{"compound": "a-GaZnO (Ga:Zn = 1:2)", "system": "O atom (bonded to 2 Ga and 2 Zn; 3.74 Å from the defect) at an O vacancy with one H 4.0 Å away (charge -1; as H on metal; the missing O was bonded to 1 Ga and 2 Zn; the metals nearest to the vacant site are Zn at 1.4 Å, Zn at 1.7 Å, Ga at 2.1 Å, Ga at 3.1 Å and Zn at 3.2 Å)", "method": "r²SCAN", "remark": "such values missed their lab check; a learned potential made the glass; metals trap two of the electrons, and in HSE06 such forms are almost never as stable as charge +1", "¹⁷O quadrupole coupling constant (C_Q) [MHz]": -3.83, "quadrupolar asymmetry": 0.78}
{"compound": "monoclinic ZrO2", "space_group": "No. 14", "system": "pair made of La substituting for Zr and Nb substituting for Zr, charge +1, spin 1/2, about C1 symmetry, nucleus: Zr with 7 O at 2.01 to 2.50 Å, 2.21 Å from the atom with the most spin", "method": "DD-PBE0 on HSE06 geometries", "remark": "a lower, rearranged state exists; the isotropic part is numerically unsure by about 3 MHz; the isotropic part lacks core polarization", "isotropic component of the ⁹¹Zr hyperfine tensor [MHz]": 15.0}
{"compound": "(2×1)-reconstructed Si(100) surface with one Si–OH and one Si–H per dimer, all Si–OH on the same side of the row", "system": "C atom (in a molecule with no bond to the surface; bonded to H, C and N; C-C 1.37 Å, C-N 1.37 Å) of intact adsorbed imidazole, surface coverage 0.85 nm⁻²", "method": "PBEsol ΔSCF on r2SCAN+rVV10 geometries", "remark": "the surface is metastable, as it has a lower form", "C 1s core-level binding energy (CLBE, from the surface's pre-adsorption vacuum level, aligned to one measured peak) [eV]": 291.04}
{"compound": "gas-phase ligand exchange Ir(Me-amd)(CO)2 + AlCl3 → IrCl(CO)2 + Al(Me-amd)Cl2", "system": "Me-amd: N,N'-dimethylacetamidinate", "method": "ωB97M-V//ωB97X-D3(BJ)", "Eckart tunnelling correction κ for the highest-energy TS at 100 °C": 1, "Eckart tunnelling correction κ for the highest-energy TS at 200 °C": 1, "Eckart tunnelling correction κ for the highest-energy TS at 300 °C": 1, "Eckart tunnelling correction κ for the highest-energy TS at 400 °C": 1}
{"compound": "unmodified NiAl (110) surface", "system": "ordered monolayer of the phosphonic acid C12H24F3O3P (R-PO(OH)2 → RPO3H* + ½ H2, R = 12,12,12-trifluorododecyl), 1-molecule cell, 2.89 molecules/nm²", "method": "rev-vdW-DF2", "remark": "this kind of calculation missed its lab check; such tilts were far too large", "tail-group tilt (from surface normal) [degrees]": 58}
{"compound": "amorphous-phase HfO2", "system": "one triplet O2 molecule, site of lowest insertion energy in one supercell, nearest atom of the unperturbed glass 2.08 Å from its center, tightest contact O–O 2.29 Å, thermal motion neglected", "method": "r2SCAN+rVV10", "remark": "a learned potential made the glass; bonds of the glass change; the search can miss sites where the gas takes an electron or reacts; the gas is partly an ion, which semilocal DFT favours", "QTAIM charge of the molecule [e]": -0.32, "molecular spin population as a fraction of that of the isolated molecule": 0.82, "guest molecule bond length [Å]": 1.250, "max. glass-atom displacement [Å]": 0.73, "ΔE_strain of the amorphous host [eV]": 0.41}
{"compound": "antipolar Pbca phase of HfO2 with 3.12% cation-site Sc and 1.56% anion-site H substitution", "system": "cell and ions relaxed to zero stress, single Hf31ScO63H SQS cell", "method": "HSE06 on r2SCAN+rVV10 geometries", "remark": "not checked against measurements", "highest occupied level relative to that of the polar Pca2_1 phase, aligned at the anions [eV]": -0.08, "CBM relative to the polar Pca21 phase's CBM, anion-aligned [eV]": -0.15}
{"compound": "C2H6* → 2 CH3* on Al-terminated Ni2Al3(10-11)", "method": "optB88-vdW//rev-vdW-DF2", "remark": "not checked against measurements", "reaction energy at infinite separation of the adsorbed species [eV]": -0.91}
{"compound": "reaction Ru(CH2CHCHCH2)(PhEt)* → Ru(CH2CHCCH2)(PhEt)* + H* on Ru(10-15) precovered with 1.2 PhEt per nm²", "system": "1.69 nm² cell, PhEt: ethylbenzene", "method": "harmonic transition-state theory on RPBE//rev-vdW-DF2", "remark": "may be too fast, as any rise to the separated fragments isn't counted", "log₁₀ of the reaction probability per gas-surface collision at 300 °C, without blocking by the layer": 0.0}
{"compound": "hexagonal La2O3", "space_group": "P-3m1", "system": "Al on La's site next to Zr on La's site, charge -1, atom: Zr with 5 O at 2.06 to 2.38 Å and 1 Al at 3.17 Å, part of the defect", "method": "HSE06 ΔSCF on r2SCAN geometries", "remark": "such values missed their lab check, which had only other elements", "Zr 3d core-level binding energy shift relative to substitutional Zr on the La site in charge state +1 [eV]": -2.17}
{"compound": "C-type Y2O3", "system": "pair made of Hf substituting for Y and an O vacancy, charge -1, on the Y site with 6 O at 2.25 to 2.33 Å, atom: Hf with 5 O at 2.07 to 2.39 Å, part of the defect", "method": "HSE06 ΔSCF on r2SCAN geometries", "remark": "such values missed their lab check, which had only other elements; the frozen core may make Hf's shifts 10 to 20% too large", "Hf 4f core-level binding energy shift relative to substitutional Hf on the Y site in charge state +1 [eV]": -2.04}
{"compound": "amorphous In-Ga-Zn-O (In:Ga:Zn = 2:1:3)", "system": "O atom (bonded to 2 In and 2 Zn; 2.61 Å from the defect) at interstitial H (charge -1; as a hydroxyl; nearest metals Ga at 2.3 Å, Zn at 2.6 Å, Ga at 2.6 Å, In at 2.8 Å and In at 2.8 Å)", "method": "r²SCAN", "remark": "not checked against measurements; a learned potential made the glass; metals trap two of the electrons, and in HSE06 such forms are almost never as stable as charge +1; includes a lasting rearrangement of the glass; without the cell's charged background, about 0.2 eV higher per unit of positive charge; with the core hole its sign may differ", "initial-state ΔBE(O 1s) vs. the O mean in the defect-free film [eV]": 0.17, "defect-induced initial-state shift in the O 1s binding energy of the same atom [eV]": -0.19}